Formula, Symmetry, System, Functional, Remark, Result, measured
ZrTiO2, P321, -, DFT-PBEsol, doubtful: it includes the strain energy of another functional's geometry, enthalpy of formation -2.87 eV atom⁻¹, -
SnPbSe2, No. 123, -, DFT-PBEsol, -, bulk modulus 56 GPa, -
In6P3Sb2As(010) surface, No. 8, 19.5 Å film, DFT-PBEsol, -, mean nearest-neighbour distance 2.594 Å; vertical distance between the film's topmost and bottommost nuclei 18.42 Å; shortest interatomic distance 2.514 Å, -
BiSbI6, No. 146, "sheet, 3 layers", HSE06@PBE, -, calculated bandgap energy 2.78 eV, -
PtSeS, No. 14, -, MACE-MPA-0 (machine-learned potential), doubtful: it relaxed to a cell whose proportions differ from the given one's by over 8%, enthalpy of formation -0.27 eV atom⁻¹, -
Ge2SbGaTe5, No. 156, -, vdW-DF-cx, -, DOS near EF (about ±0.4 eV) 0.322 states/eV per atom, -
HfNCl (hafnium chloronitride), -, "Nb at the Hf position in a sheet, 1 in 8", DFT-PBE, doubtful, total magnetization of the cell 0.112 Bohr magnetons; largest local spin magnetic moment μ_spin 0.036 Bohr magnetons, -
K2NaAlF6, Fm-3m, "Pb substituting for Na, 1 in 4", DFT-r2SCAN, -, lattice parameter a 8.323 Å; average of the 6 shortest interatomic distances from the doping site 2.417 Å; change in cell volume per atom 9.682 %, -
CoRu3Si8, No. 221, -, MACE-MPA-0 (machine-learned potential), -, frequency of the highest optical mode at Γ in the computed cell 352.1 cm-1, -
AlZr(11-20) surface, No. 187, 6.1 Å film, DFT-PBE, -, mean nearest-neighbour distance 2.842 Å; vertical distance between the film's topmost and bottommost nuclei 4.589 Å; shortest interatomic distance 2.754 Å, -
Sr2ZrRuO6, No. 123, -, DFT (LDA), -, DOS near EF (about ±0.4 eV) 0.415 states/eV per atom; spin polarisation in the vicinity of the Fermi level -2.11 %; largest local spin magnetic moment μ_spin 0.292 Bohr magnetons, -
Y2ScInGa2N6, No. 8, -, DFT-HSE06, -, calculated bandgap energy 2.42 eV, -
FeS (ferrous sulfide), No. 62, -, DFT-PBE, -, enthalpy of formation -0.27 eV atom⁻¹, FeS (phase not stated): formation enthalpy -22.8 kcal/mol (298 K)
Pt6Ge2Si, No. 157, "neutral Si-on-Pt antisite defect (11-fold site), 27-atom cell", DFT (LDA), -, DOS near EF (about ±0.4 eV) 0.235 states/eV per atom, -
Si (elemental silicon), -, "(110) slab, 5.8 Å film, hydrogen-capped", WC, -, E_vac − E_VBM 4.84 eV, -
TiH2 (titanium dihydride), -, "(111) film, about 10 Å thick, with Br for the outermost H", DFT (LDA), -, workfunction 3.68 eV, -